Calculated properties

Formula, System, Functional, Remark, log10[k(25 °C)/s⁻¹] for crossing the barrier, log10[k(250 °C)/s⁻¹] for crossing the barrier, log10[k(600 °C)/s⁻¹] for crossing the barrier
"Si(100)-(2×1), with one Cl on each dimer atom", "etch step (*Ge)2SiCl2 → the surface without it + SiCl2(g) (SiCl2 leaving; once the site has reacted with 1 Cl2; Ge in place of three of the site's Si neighbours), 1.18 nm² cell", transition-state theory on HSE06-D3(BJ)//r2SCAN+rVV10, r2SCAN+rVV10 missed its lab check on barriers; includes the strain of a crowded layer; the products lie above the transition state; the saddle may be that of another motion, -5.0, 3.3, 7.8